Calculated properties

| Compound | Space group | Case | Method | Result |
|---|---|---|---|---|
| Pd₅BaP₃ | No. 63 | (130) face | r2SCAN | γ_surf 0.86 J/m^2 |
| Cd₃Te₂Se | No. 9 | - | an optimally tuned hybrid (PBE-based) | tuned short-range Fock exchange fraction α 35.1 %; spread of the Wannier function used for tuning 3.37 Å² |